Calculated properties

DFT (r2SCAN) gives Li7AlTa2O10 (P-1) a cell volume per atom of 9 Å³/atom.
r2SCAN, against HSE06's band edges gives a P substitutional on S (P_S) in PdSO4 (C2/c) a donor transition level below the conduction band minimum of 3.15 eV, a height of the impurity acceptor level above the valence-band edge of 1.46 eV and a deepest defect transition level, from the nearer of the VBM and CBM of 1.46 eV.
r2SCAN+rVV10 gives a (312)-oriented surface of Cs2PdI2Cl4 (I4/mmm) a surface energy γ of 0.3 J/m2.
DFT (r2SCAN) predicts that ScTiN2 (I41/amd) has a calculated bandgap energy of 0.0 eV.